We ran optB88-vdW on NiAgBr6 (C2/m, #12) and found that its formation energy is -0.68 eV per atom.